We ran r2SCAN on r2SCAN+rVV10 geometries on a slab model of the orthorhombic Pca21 Hf$_{0.5}$Zr$_{0.5}$O$_2$ (101) surface (free-standing, 8 cation layers) (polar along c, Hf and Zr ordered in alternate layers, after adsorption of 2 H$_2$O on each face of the 37 Å² cell) (remark: not checked against measurements; it may have no barrier to the lower form; sensitive to the arrangement of H; only metastable) and found that its vacuum level of the positively polarized surface relative to the negatively polarized surface is -2.01 eV.